DFT results

Task: estimate the DFT-PBEsol result for BeAg2TiSe4 in I-42m (on the lattice of BeAg2TiS4) (remark: doubtful).
Answer: direction-averaged optical dielectric constant 11.23 and static refractive index n(0) averaged over directions 3.352